Calculated properties

Formula; Method; Remark; Electrode work function (WF) after interface cleavage [eV]; Unrelaxed work of adhesion [J/m^2]
CdTi on amorphous Al2O3; r2SCAN; a learned potential made the glass; 3.73; 1.31
Sn3Re on amorphous ZrO2; r2SCAN; a learned potential made the glass; 4.31; 0.431
Ru3Rh on a ZrO2 substrate; r2SCAN; a learned potential made the glass; 4.59; 1.87
Hf3Bi on amorphous ZrO2; r2SCAN; a learned potential made the glass; 3.54; 2.57
GaTa on a ZrO2 substrate; r2SCAN; a learned potential made the glass; 4.28; 1.32
Ti3Ir on an Al2O3 substrate; r2SCAN; a learned potential made the glass; 3.52; 3.48
Tl3Zr on an Al2O3 substrate; r2SCAN; a learned potential made the glass; 3.54; 0.479
NiRu on a HfO2 substrate; r2SCAN; a learned potential made the glass; 4.43; 1.91